DFT results

When ZrCl4 adsorbed on a full inhibitor layer of aniline (bound by aniline → C6H6N* + ½ H2; 2.0 per nm²) on bare tungsten(110) (supercell area of 1.48 nm²) is calculated with transition-state theory on r2SCAN+rVV10 (remark: not checked against measurements; the reference layer relaxed to a lower form; with estimated vibrations), the Arrhenius activation energy for molecular desorption (250 °C) is 2.31 eV, the log10 A (s⁻¹), molecular desorption, 250 °C is 17.7, the common logarithm of k$_{des}$ in s⁻¹ for the molecularly adsorbed species leaving intact at 150 °C is -9.9, the common logarithm of k$_{des}$ in s⁻¹ for the molecularly adsorbed species leaving intact at 250 °C is -4.6 and the common logarithm of k$_{des}$ in s⁻¹ for the molecularly adsorbed species leaving intact at 350 °C is -1.0.
We ran transition-state theory on r2SCAN+rVV10 on tricarbonyl(trimethylenemethane)ruthenium adsorbed on a full inhibitor layer of aniline (bound by aniline → C6H6N* + H*; 1.4 per nm²) on dehydrated surface of amorphous SiO$_{2}$ bearing strained, exposed Si centers and 1.4 free OH groups per square nanometer (supercell area of 1.45 nm²) (remark: not checked against measurements; one patch of a glass that a learned potential made; the slab has a lower form; with estimated vibrations) and found that its Arrhenius activation energy for molecular desorption (250 °C) is 0.56 eV, its log10 A (s⁻¹), molecular desorption, 250 °C is 17.6, its common logarithm of k$_{des}$ in s⁻¹ for the molecularly adsorbed species leaving intact at 150 °C is 10.8, its common logarithm of k$_{des}$ in s⁻¹ for the molecularly adsorbed species leaving intact at 250 °C is 12.2 and its common logarithm of k$_{des}$ in s⁻¹ for the molecularly adsorbed species leaving intact at 350 °C is 13.0.
We ran transition-state theory on r2SCAN+rVV10 on bis(ethylcyclopentadienyl)ruthenium adsorbed on a full inhibitor layer of methanesulfonic acid (bound by MeSO3H + NH2* → CH3SO3* + NH3; 3.4 per nm²) on amorphous Si$_{3}$N$_{4}$, surface groups: 4.3 NH$_{2}$/nm² + 4.3 NH/nm² (supercell area of 1.16 nm²) (remark: not checked against measurements; one patch of a glass that a learned potential made; the slab has a lower form; with estimated vibrations) and found that its Arrhenius activation energy for molecular desorption (250 °C) is 0.66 eV, its log10 A (s⁻¹), molecular desorption, 250 °C is 18.2, its common logarithm of k$_{des}$ in s⁻¹ for the molecularly adsorbed species leaving intact at 150 °C is 10.3, its common logarithm of k$_{des}$ in s⁻¹ for the molecularly adsorbed species leaving intact at 250 °C is 11.9 and its common logarithm of k$_{des}$ in s⁻¹ for the molecularly adsorbed species leaving intact at 350 °C is 12.9.
We ran transition-state theory on r2SCAN+rVV10 on tricarbonyl(trimethylenemethane)ruthenium adsorbed on a full inhibitor layer of acetylacetone (enol) (bound by Hacac → C5H7O2* + ½ H2; 2.5 per nm²) on bare Ru(0001) (1.57 nm² cell) (remark: not checked against measurements; with estimated vibrations) and found that its Arrhenius activation energy for molecular desorption (250 °C) is 0.49 eV, its log10 A (s⁻¹), molecular desorption, 250 °C is 17.6, its common logarithm of k$_{des}$ in s⁻¹ for the molecularly adsorbed species leaving intact at 150 °C is 11.6 and its common logarithm of k$_{des}$ in s⁻¹ for the molecularly adsorbed species leaving intact at 250 °C is 12.8.
We ran transition-state theory on HSE06-D3(BJ)//r2SCAN+rVV10 on tricarbonyl(2,3-dimethylbutadiene)ruthenium adsorbed on amorphous HfO$_{2}$ with 6.7 OH/nm² (supercell area of 1.19 nm²) (remark: not checked against measurements; one patch of a glass that a learned potential made) and found that its Arrhenius activation energy for molecular desorption (250 °C) is 1.20 eV, its common logarithm of k$_{des}$ in s⁻¹ for the molecularly adsorbed species leaving intact at 150 °C is 4.1, its common logarithm of k$_{des}$ in s⁻¹ for the molecularly adsorbed species leaving intact at 250 °C is 6.8, its common logarithm of k$_{des}$ in s⁻¹ for the molecularly adsorbed species leaving intact at 350 °C is 8.6 and its common logarithm of k$_{des}$ in s⁻¹ for the molecularly adsorbed species leaving intact at 450 °C is 9.9.
We ran transition-state theory on rev-vdW-DF2//r2SCAN+rVV10 on MoO2Cl2 adsorbed on a full inhibitor layer of aniline (bound by aniline → C6H6N* + ½ H2; 2.0 per nm²), less one molecule per cell, on bare Co(0001) (1.47 nm² cell) (remark: not checked against measurements; with estimated vibrations) and found that its Arrhenius activation energy for molecular desorption (400 °C) is 2.53 eV, its common logarithm of k$_{des}$ in s⁻¹ for the molecularly adsorbed species leaving intact at 250 °C is -7.2, its common logarithm of k$_{des}$ in s⁻¹ for the molecularly adsorbed species leaving intact at 400 °C is -1.7 and its common logarithm of k$_{des}$ in s⁻¹ for the molecularly adsorbed species leaving intact at 550 °C is 1.7.
We ran transition-state theory on rev-vdW-DF2//r2SCAN+rVV10 on bis(ethylbenzene)molybdenum adsorbed on amorphous Al$_{2}$O$_{3}$ with 7.2 OH/nm² (supercell area of 2.22 nm²) (remark: not checked against measurements; one patch of a glass that a learned potential made; the slab has a lower form) and found that its Arrhenius activation energy for molecular desorption (250 °C) is 0.84 eV, its common logarithm of k$_{des}$ in s⁻¹ for the molecularly adsorbed species leaving intact at 150 °C is 8.1, its common logarithm of k$_{des}$ in s⁻¹ for the molecularly adsorbed species leaving intact at 250 °C is 10.0, its common logarithm of k$_{des}$ in s⁻¹ for the molecularly adsorbed species leaving intact at 350 °C is 11.3 and its common logarithm of k$_{des}$ in s⁻¹ for the molecularly adsorbed species leaving intact at 450 °C is 12.2.
When methoxo(methyl)bis(methylcyclopentadienyl)hafnium adsorbed on amorphous TiO$_{2}$ with 4.1 OH/nm² (supercell area of 1.46 nm²) is calculated with transition-state theory on r2SCAN+rVV10 (remark: not checked against measurements; one patch of a glass that a learned potential made), the Arrhenius activation energy for molecular desorption (250 °C) is 1.48 eV, the log10 A (s⁻¹), molecular desorption, 250 °C is 21.9, the common logarithm of k$_{des}$ in s⁻¹ for the molecularly adsorbed species leaving intact at 150 °C is 4.2, the common logarithm of k$_{des}$ in s⁻¹ for the molecularly adsorbed species leaving intact at 250 °C is 7.6, the common logarithm of k$_{des}$ in s⁻¹ for the molecularly adsorbed species leaving intact at 350 °C is 9.9 and the common logarithm of k$_{des}$ in s⁻¹ for the molecularly adsorbed species leaving intact at 450 °C is 11.5.